compound  case  theory  remark  σEf at the most stable site, over samples, q = +1 [eV]  s.d. across samples of the lowest-energy-site defect formation energy (charge state -1, hydride-only data for charge state -1) [eV]
interstitial H in non-crystalline SnO2  EF = E_CBM, μ = ½E(H2)  HISS  a learned potential made the glass; not checked against measurements  0.15  0.34